Calculated properties

a-In–Ga–Zn–O with cation ratio In:Ga:Zn = 1:2:1, O atom (neighbours In at 2.07 Å (which has 6 O), In at 2.09 Å (6 O), In at 2.12 Å (5 O)), defect-free quenched configuration #1 by r2SCAN meta-GGA (remark: not checked against measurements; a learned potential made the glass) -> O 1s binding energy shift in the initial-state approximation, relative to the O mean in the pristine film -0.64 eV